Task: estimate the HSE06 hybrid DFT result for Rb2HgGeSe4 (I-42m).
Answer: V/N 31 Å^3/atom

Q: What does HISS give for CaC2-type YC2 (ε_biax = -2% in the (001) plane) (remark: without LO-TO splitting)?
A: The top zone-centre optical mode is 1776 cm⁻¹.